## AgCdCsSe2 (Cmme)
TASK results
average electron effective mass: 0.37 m_0

## Sr4B2O6BrCl (P3m1)
r2SCAN+D3(BJ)-ATM results
average electron effective mass: 0.52 m_0

## Mg2SeTe (P4/nmm), SL with (m, n) = (2, 2)
GLLB-SC results
average electron effective mass: 0.30 m_0

## Al4GaN5 (Imm2)
SG4 results
remark: doubtful
average electron effective mass: 0.37 m_0

## As2CdLi2Zn (R3m)
DFT (r2SCAN) results
average electron effective mass: 0.06 m_0

## Al2Br4ClI (P1)
rVV10 results
remark: doubtful: it relaxed to a cell whose proportions differ from the given one's by over 8%
average electron effective mass: 0.82 m_0

## GeN2OTi (Cc)
OFR2 results
remark: doubtful
average electron effective mass: 2.16 m_0

## PbSr3Te4 (P4/mmm)
TM results
average electron effective mass: 0.18 m_0